Computed values

ThNBr (thorium nitride bromide) (space group P4/nmm, no. 129) / HSE06 / theoretical band gap E_g 3.58 eV
ScCN2F (space group Amm2, no. 38) / HSE06 / theoretical band gap E_g 3.81 eV
PbGaBeAu2 (space group P4/nmm, no. 129) / r2SCAN / theoretical band gap E_g 0.00 eV
Bi3InS6 (space group R3m) / HSE06 / theoretical band gap E_g 1.46 eV